{"formula": "CaCu5Al2", "sg": "Immm", "xc": "DFT (r2SCAN)", "σ_abs/V for a small spherical nanoparticle in water at λ = 400–700 nm [μm²/μm³]": 27, "σ_abs/V for a small spherical nanoparticle in water at λ = 700–1350 nm [μm²/μm³]": 1.9}